Simulation summary

formula & symmetry & case & method & remark & result \\
\hline
gaseous Ru(PF3)3 & - & name: tris(trifluorophosphine)ruthenium & ωB97X-D3(BJ) & a ground state's spin is unsure & Hirshfeld charge on the Ru atom 0.07 e; least positive Hirshfeld charge on one trifluorophosphine ligand -0.05 e; most positive Hirshfeld charge on one trifluorophosphine ligand 0.03 e \\
gaseous W(tBu)Cl5 & - & name: (tert-butyl)pentachlorotungsten & ωB97M-V without VV10//ωB97X-D3(BJ) & not checked against measurements & mean static electronic polarizability 26.3 Å³ \\
isolated neutral Ru–Pb diatomic system & - & for the lowest-energy unrestricted determinant found & scalar-relativistic r2SCAN & spin-contaminated, so the true ground state's may differ & net number of unpaired spins (0.5 Å apart) 0.00; net number of unpaired spins (1.6 Å apart) 0.00; net number of unpaired spins (2.4 Å apart) 2 \\
amorphous-phase InGaZnO$_4$ & - & O atom (bonded to 3 In and 1 Zn at 2.00 to 2.20 Å), non-defective cell, melt-quench realization 2 & r2SCAN meta-GGA & such values missed their lab check; a learned potential made the glass & quadrupole coupling C_Q of ¹⁷O -1.57 MHz; field-gradient asymmetry η 0.37 \\
the reaction CH3CH2OH* → CH3CHOH* + H* on Rh(111) precovered with 6.0 Cl per nm² & - & 1.01 nm² cell & rev-vdW-DF2 & this method missed its lab check on clean surfaces' barriers; any barrier to entering the layer is left out & energy of the transition state relative to the gas-phase reactant -0.04 eV \\
vacant Ru site at the Al-terminated (111) facet of RuAl (structure type CsCl) & - & most stable termination, unreconstructed & GGA-PBEsol & not checked against measurements; this ideal face wouldn't be stable in equilibrium; uses lower magnetic states in which it wasn't relaxed & effective formation energy (against the bulk, stoichiometric crystal at 300 °C) -0.08 eV \\
the Σ19 (532)[-111] symmetric tilt grain boundary in bcc Fe & - & - & r2SCAN meta-GGA & r2SCAN probably overstates its magnetism; may depend on the cell's size & shortest Fe-Fe distance 2.32 Å \\
ordered Sc$_{0.125}$Al$_{0.875}$N & Cm & carbon on the aluminum site (C$_\text{Al}$), ordered alloy, Wyckoff position 2a, coordinated by 4 N at an average distance of 1.91 Å & DD-RSH-CAM & - & distance from the C atom to its nearest neighbour, N (charge +1) 1.38 Å; displacement of the C atom from the lattice site (charge +1) 0.67 Å; distance from the C atom to its nearest neighbour, N (charge -1) 1.36 Å; displacement of the C atom from the lattice site (charge -1) 1.27 Å; distance from the C atom to its nearest neighbour, N (charge -2) 1.44 Å; displacement of the C atom from the lattice site (charge -2) 1.15 Å \\
an isolated pair of neutral Ne and Zn atoms & - & lowest electronic state found, relative to the separate atoms & scalar-relativistic PBE0 & not checked against measurements & interaction energy (1.6 Å apart) 3.531 eV; interaction energy (1.8 Å apart) 1.809 eV; interaction energy (2 Å apart) 0.982 eV; interaction energy (2.2 Å apart) 0.544 eV; interaction energy (2.4 Å apart) 0.300 eV; interaction energy (2.6 Å apart) 0.162 eV \\
hydroxylated α-Al2O3(0001), with 5.1 terminal OH and 5.1 bridging OH per nm² & - & band of the bend of OH bonded to Al (mixed with the antisymmetric Al-O stretch of OH bonded to three Al; bend of OH bonded to three Al; 7 modes per cell), 1.4 nm² cell & r2SCAN+rVV10 & - & share of the named motion in the band 52 % \\
cleavage of adsorbed SiHI$_3$ into adsorbed SiHI$_2$ and one I adatom on the Si-terminated (021) face of TiSi$_2$ in the C49 structure (lattice constants ordered a < c < b) & - & - & harmonic transition-state theory on RPBE//rev-vdW-DF2 & the saddle is mainly another motion than the bond's breaking; the reactant is unbound in this method, so this means little & log10 of the forward rate constant in s⁻¹ (200 °C) 10.2; log10 of the forward rate constant in s⁻¹ (300 °C) 10.6; log10 of the forward rate constant in s⁻¹ (400 °C) 10.9 \\
dissociative ionization of gas-phase CHFClI by electron impact to give CHFI⁺ + Cl + 2e⁻ & - & - & PBE0-D3(BJ)//ωB97X-D3(BJ) & - & thermochemical threshold energy at 0 K 11.53 eV \\
borophosphosilicate glass with three B and two P to 14 Si (modelled as Si28B6P4O75) & - & reaction B-O + NH3 → B-NH2 + H-O of one molecule with one B-O bond, at one 1.37 Å bond picked as typical, with the attacked B bonded to 3 O, and the leaving O to 1 B and 1 Si at an angle of 138° to the bond & transition-state theory on r2SCAN+rVV10 & not checked against measurements; the glass is a bond-switching model; no tunnelling or back reaction & log10 of the prefactor in s⁻¹ (including the zero-point term, 25 °C) 15.5; log10 of the rate constant in s⁻¹ (once the molecule is beside the bond, 400 °C) 2.1; log10 of the rate per bond in s⁻¹ (in equilibrium with the gas at 1 bar, 400 °C) -2.1; log10 of the prefactor in s⁻¹ (including the zero-point term, 400 °C) 14.3; log10 of the rate constant in s⁻¹ (once the molecule is beside the bond, 900 °C) 7.0; log10 of the rate per bond in s⁻¹ (in equilibrium with the gas at 1 bar, 900 °C) 1.0 \\
Si$_{27}$C$_{18}$O$_{45}$H$_{54}$ model of porous organosilicate glass (SiCOH) with two methyls for every three silicon atoms & - & reaction Si-O + HF → Si-F + H-O of one molecule with one Si-O bond, scission of a representative 1.62 Å bond, with 3 O and 1 C around the attacked silicon and 2 Si subtending 141° at the leaving oxygen & rev-vdW-DF2 on r2SCAN+rVV10 geometries & the same calculation in r2SCAN+rVV10 missed its lab check on reaction energies; the glass is a bond-switching model & reaction energy (from the free gas and the empty glass, negative if favourable) -0.09 eV \\
Si(111) with one H on each top Si atom & - & etch step (*Si)SiF3 + H(g) → *Si• + SiHF3(g) (H• breaking the last Si-Si back bond), 1.15 nm² supercell & HSE06-D3(BJ)//r2SCAN+rVV10 with a CCSD(T) cluster correction & this method missed its lab check on barriers; no saddle was found; semilocal DFT tends to lower or remove radicals' barriers & overall barrier (largest rise from any state to a later one, desorption included) 0.21 eV \\
Ni & Fm-3m & Ti on Ni's site at the 1/2⟨110⟩ edge dislocation, Burgers vector 1/2⟨110⟩, line along ⟨112⟩, glide plane (111), one defect per 8.7 Å of line & RPBE & - & distance from Ti to its nearest atom (at the core) 2.45 Å; Löwdin charge of Ti (at the core) 0.18 e; Hirshfeld moment of Ti (at the core) 0.31 μB; distance of its best site from the core's centre 2.9 Å; excess Voronoi volume of its best site in the clean core 6.3 % \\
an isolated pair of neutral Ar and Ca atoms & - & lowest electronic state found, spin-unrestricted & scalar-relativistic Hartree-Fock & unlike r2SCAN's & net number of unpaired spins (0.2 Å apart) 4; net number of unpaired spins (0.35 Å apart) 2; net number of unpaired spins (1 Å apart) 4 \\
isolated neutral Si–Lu diatomic system & - & lowest-lying state found, measured from the free-atom dissociation limit & scalar-relativistic ωB97M-V & not checked against measurements & interaction energy (1.2 Å apart) 48.49 eV; interaction energy (1.3 Å apart) 31.20 eV; interaction energy (1.4 Å apart) 20.14 eV; interaction energy (1.5 Å apart) 12.95 eV; interaction energy (1.6 Å apart) 8.190 eV; interaction energy (1.8 Å apart) 2.734 eV \\
gas-phase reaction SiCl(CH3)3 + Si(CH3)(OSiH3)3 → Si(CH3)4 + SiCl(OSiH3)3 & - & second reactant: a molecular model of a methyl; surface modeled: a low-k organosilicate & PBE0-D3(BJ)//ωB97X-D3(BJ) & not checked against measurements; another of the model's groups binds in the highest saddle, which may lie too low & transition-state enthalpy at 298 K (relative to the separated reactants, singlet path, step 2 of 2) 211.9 kJ/mol \\
a-Si$_3$N$_4$ with 4.3 NH$_2$/nm² and 4.3 NH/nm² & - & reaction N-H* + HfCp(NMe2)3 → N-Hf(C5H5)(NMe2)2* + HNMe2 (HfCp(NMe2)3 = (cyclopentadienyl)tris(dimethylamido)hafnium) at a full inhibitor layer of butylamine (bound by BuNH2 → C4H11N*; 1.7 per nm²), less one molecule per cell,, surface cell area 1.16 nm² & ωB97M-V//r2SCAN+rVV10 & not checked against measurements; a spectator ligand has slipped on or left its metal; its edge-sharing tetrahedra may be unusually reactive; one patch of a glass that a learned potential made; the slab has a lower form & reaction energy (from the separated reactants to the adsorbed products) -1.07 eV \\
diffusion of the interstitial C along the Σ3 (112)[1-10] symmetric tilt grain boundary in CsCl-type NiAl & - & - & GGA-PBEsol & not checked against measurements & migration barrier (along [1-10]) 1.27 eV; migration barrier (along [11-1]) 1.43 eV; migration barrier in the easiest direction minus the bulk's 0.85 eV; migration barrier in the easiest direction minus the bulk's, plus the segregation energy -0.31 eV \\
Mo2CoB2 & Immm & - & GGA-PBEsol & not checked against measurements & ballistic conductance per area (across the (111) plane) 0.724 ×10¹⁵ S/m²; ballistic conductance per area (mean over all planes) 0.708 ×10¹⁵ S/m² \\
aqueous cleavage of the Si-O bond of Si(CH3)-O at a corner of the cage Si4O6, whose other corners bear H (a cluster model of a low-k organosilicate) by water (helped by H3PO4) & - & 3 more waters included explicitly, 1 mol dm⁻³ etchant, proceeds directly with no adduct & PBE0-D3(BJ)/SMD//B3LYP-D4 & this method missed its lab check & Gibbs energy barrier at 25 °C (largest rise from the reactants or any minimum reached first) 73.2 kJ/mol; log10 of the Eyring rate per bond in s⁻¹ (25 °C, 1 mol/L of etchant) 0.0 \\
reaction Mo(NH2)Cp2* → Mo(NH2)(Cp)* + (Cp)* on Mo/N-terminated β-Mo2N(001) & - & - & rev-vdW-DF2 & this method puts whole depositions too far uphill & reaction energy (each species adsorbed separately) -0.72 eV \\